Calculated properties

According to r²SCAN, orthorhombic AlMn₂Sm₂Ge₂Si [#38] has a formation enthalpy of -0.6 eV/atom.
At the HSE06+D3 level, monoclinic TiAlSe₃ [#11] shows a theoretical band gap of 0.8 eV.
According to r²SCAN, Ag2AlO(BO3) [P21/c] has a theoretical density of 5.11 g/cm³, an E_compound − E_competing phases of 78 meV/atom and an E_coh of 5.22 eV/atom.
According to derived from r²SCAN and from the RPA on formation and cohesion (on r²SCAN's orbitals), Zr5Os3C [P4/mmm] has an absolute difference between the RPA and DFT formation energies of 0.04 eV/atom.
According to GGA-PBEsol, Mg2ScTi2VN6 [P3m1] has a magnetic moment of 0.0 Bohr magnetons per atom.
At the HSE06 level, Zr3MoN5 [P-1] shows a cell volume per atom of 11 Å^3/atom.
According to r²SCAN, tetragonal Co₂MnAs [#129] has a shear modulus of elasticity of 54 GPa and a Young's modulus E of 139 GPa.
At the optB86b-vdW level, AgSbF8 [P-1] shows a magnetic moment of 0.0 Bohr magnetons per atom.
According to r²SCAN, tetragonal Ga₃Cr₂Si [#99] has a formation enthalpy of 0.0 eV/atom.
At the r²SCAN+rVV10 level, BiHg3Se3SBr [P63mc] shows a theoretical minimum vertical gap between the valence and conduction bands of 1.56 eV.
According to r²SCAN+rVV10, triclinic MoSn₂Te₅ [#2] has a formation enthalpy of -0.2 eV/atom.
At the r²SCAN+rVV10 level, Ni11IrTa6Te12 [Cm] shows a cell volume per atom of 20 Å^3/atom.